## La-doped HfO2/SiO2/Si(001), Si atom (bonded to 1 F at 1.59 Å, 1 O at 1.64 Å and 2 Si at 2.36 Å; bonded to the added F; 0.5 Å into the Si from the Si/SiO2 interface at the channel's lower face) at a Si dangling bond (backed by two Si and one O) with added F (charge 0; 0.2 Å into the amorphous SiO2 from the Si/SiO2 interface at the channel's lower face) in a stack
PBEsol ΔSCF on HSE06 geometries results
remark: atoms' shifts narrowly missed their lab check; one small model of the interface; the frozen core made Si's shifts 12% too large in test molecules
Si 2p chemical shift relative to the same atom in the absence of the defect: 0.77 eV
contribution of initial-state effects to the silicon 2p XPS shift compared with the same atom without the defect: 0.63 eV
ΔEB^final(Si 2p), screening term only, vs. the same atom without the defect: 0.14 eV

## H/InN(000-1), with the reaction site excluded from the H coverage, reaction CH3* + H* → CH4(g) (recombinative desorption) at two neighbouring top atoms (N-CH3 and N-H), H adatoms at 0.75 per surface atom, 1.30 nm² cell
RPBE//r2SCAN+rVV10 results
remark: not checked against measurements
ΔE to the non-interacting products (reaction energy): 3.09 eV

## polar orthorhombic (Pca21) HfO2 with Y on 6.25% of the cation sites and compensating vacancies on 1.56% of the O sites, (111)-oriented film at -2% epitaxial strain, biaxial, one Hf30Y2O63 special quasirandom structure, uniform switching through the t-phase
DFT (LDA) results
remark: the same calculation in r2SCAN+rVV10 missed its lab check; real films switch at far lower fields
intrinsic coercive field from the maximum slope of the switching path, forward: 11.7 MV/cm
Ec (intrinsic, max. path slope, backward): 9.9 MV/cm

## Cr(CO)5(NH3)⁺ → Cr(CO)4(NH3)⁺ + CO (gas phase)
ωB97M-V//ωB97X-D3(BJ) results
remark: not checked against measurements; far from the other functionals; the double hybrid and the other functionals disagree; a ground state's spin is unsure
dissociation energy D_0: 1.00 eV

## CH3CH2I* on Ru(0001) with C5H5 preadsorbed at 1.9 nm⁻², lateral cell area: 1.59 nm²
rev-vdW-DF2 results
remark: this method missed its lab check on clean surfaces
ΔE_ads (negative for stable adsorption): -1.26 eV

## argon at the coincidence-lattice interface of molybdenum (110) with the aluminum-terminated (0001) face of α-phase Al2O3, substituting for Mo on the interface plane, one solute atom per 0.77 nm², matched at 11:4 surface cells, rotated by 7.1°, Al2O3 strained by 2.4% and -3.9%
DFT-r2SCAN results
remark: not checked against measurements; an idealized interface, with no sites tried inside the Al2O3; the cell's two interfaces act on each other across the thin layer; a lower, rearranged form isn't counted; the solute relaxes over 1 Å off that site
solute segregation energy, referenced to a substitutional site in bulk Mo (negative values favour segregation): -4.07 eV

## GaSb (F-43m) with Si on 1.56% of the Sb sites (2.7×10²⁰ cm⁻³), periodic array of neutral dopants, at the undoped r2SCAN+rVV10 lattice, no spin-orbit coupling
TASK on r2SCAN geometries results
remark: the same calculation in HSE06 missed its lab check
calculated change in Eg with doping (host-like valence edge to host-like conduction edge): -0.008 eV

## an extra Ag atom in amorphous silicon oxycarbide with 9% C and no H, Fermi level at mid-gap
DFT-r2SCAN results
remark: not checked against measurements; the glass is a bond-switching model
minimum-energy charge state q: 1 e

## YF3(010) with one added YF3 unit, reaction Y* + 3 F* + 3 HCl(g) → YCl3(g) + 3 HF(g) at the added Y atom (originally bonded to 6 F), 1.66 nm² cell
rev-vdW-DF2//r2SCAN+rVV10 results
remark: r2SCAN+rVV10 missed its lab check on which materials etch
overall reaction energy, normalised to the number of atoms removed: 3.30 eV

## amorphous In-Ga-Zn oxide (In:Ga:Zn = 1:2:1), nearest metal to an H on metal at an O vacancy holding one H (charge +1)
LAK ΔSCF on r2SCAN geometries results
remark: not checked against measurements; a learned potential made the glass; without the cell's charged background, about 0.2 eV higher per unit of positive charge; some sites include a lasting rearrangement of the glass
ΔEB(Zn 2p) relative to the Zn average in the defect-free film (minimum of 4 Zn sites): -0.29 eV
ΔBE(Zn 2p) relative to the Zn mean in the defect-free film (max of 4 Zn sites): 0.54 eV

## SiO2(101) (α-cristobalite, 4.9 single silanols/nm²), band of the free O-H stretch of weakly hydrogen-bonded OH2 bonded to Y (one mode per cell) at the reacting site after the step Y-O-H* + HfCl4 → Y-O-HfCl3* + HCl (earlier: YCp3 binds at O-H and loses Cp as CpH, then H2O replaces the grafted group's Cp with OH, releasing CpH (twice)), A_cell = 1.6 nm²
DFT-PBEsol results
remark: another conformer than in r2SCAN+rVV10; one OH had gained or lost an atom beforehand, which the equation doesn't show; the product may have lower forms
bond length averaged over the stretching bonds: 0.989 Å

## wurtzite AlN, Li dopant on an Al site paired with a N monovacancy (Li_Al–V_N), charge 0, spin 1/2, about Cs symmetry, nucleus: N with 4 Al at 1.85 to 1.91 Å, 1.85 Å from the atom with the most spin, mean of 2 alike, the higher in isotropic coupling's size of 2 such
DFT-HSE06 results
isotropic ¹⁴N hfcc: 6.37 MHz
dipolar hyperfine coupling T of ¹⁴N (A∥ = A_iso + 2T): 1.57 MHz
CQ(¹⁴N): 0.33 MHz
quadrupolar asymmetry parameter ηQ: 0.50
local spin population from Voronoi analysis: 0.031 electrons
local s-channel spin population (PAW-sphere projection): 0.002 electrons

## amorphous oxide with a metal composition of In:Ga:Zn = 1:1:2, O atom (bonded to 1 In, 1 Ga and 2 Zn at 1.87 to 2.17 Å), defect-free quenched configuration #8
r2SCAN with semicore states results
remark: such values missed their lab check; a learned potential made the glass
NQCC C_Q for ¹⁷O: 1.89 MHz

## amorphous Ga-Zn oxide (Ga:Zn = 1:5), Zn atom (neighbours O at 1.92, 1.94, 1.98 and 2.21 Å; nearest metal Zn at 2.82 Å; 5.4 Å from the defect) at an O vacancy holding one H (charge 0; as H on metal; the missing O was bonded to 4 Zn; nearest metals Zn at 1.9 Å, Zn at 2.0 Å, Zn at 2.1 Å, Zn at 2.4 Å and Zn at 3.6 Å)
LAK on r2SCAN geometries results
remark: not checked against measurements; a learned potential made the glass; the isotropic part lacks core polarization; this form is never the stable one in HSE06
A_iso(⁶⁷Zn): 11.1 MHz
principal ⁶⁷Zn HFCC (smallest in magnitude): 10.3 MHz
⁶⁷Zn HFC tensor principal value of intermediate magnitude: 10.5 MHz
⁶⁷Zn HFC tensor principal value of greatest magnitude: 12.4 MHz

## V_Al defect in the interface region of Al2O3 on Al0.25Ga0.75N(0001), interface 1: Ga-polar Al0.25Ga0.75N(0001) against Al2O3, site 3.4 Å into Al0.25Ga0.75N with 4 N neighbours
TASK results
remark: one site in one model; one charge is only metastable; the defect moves or rebonds away from this site; the same calculation in HSE06 missed its lab check
Fermi level position above the Al0.25Ga0.75N VBM where the stable charge state changes between +4 and +3: -0.77 eV

## adsorbed AlH(CH3) on Al3Sc(111) (mixed Al/Sc termination, I precoverage 5.2 nm⁻²), lateral cell area: 1.16 nm²
RPBE//rev-vdW-DF2 results
remark: the same calculation in rev-vdW-DF2 missed its lab check on clean surfaces; an adsorbed state may be short-lived
coverage-induced change in adsorption energy from the clean surface (positive if weaker): 0.50 eV